EV93 gives LaZn2GaGe (space group Imm2) a density of states within about 0.2 eV of the Fermi level of 0.287 states/eV per atom.

HISS gives the (11-20) surface of KScS2 (space group R-3m) (3.8 Å film) an electron affinity of 1.97 eV.

DFT (PBEsol) gives CaBiSbO₄ (space group No. 8) a mean distance from Bi to its 3 nearest neighbours of 2.189 Å and a mean distance from Sb to its 3 nearest neighbours of 2.096 Å.

HSE06 hybrid DFT gives ordered RbAlSe₀.₅S₁.₅ (space group No. 1) a mean distance from Se to its 2 nearest neighbours of 2.391 Å.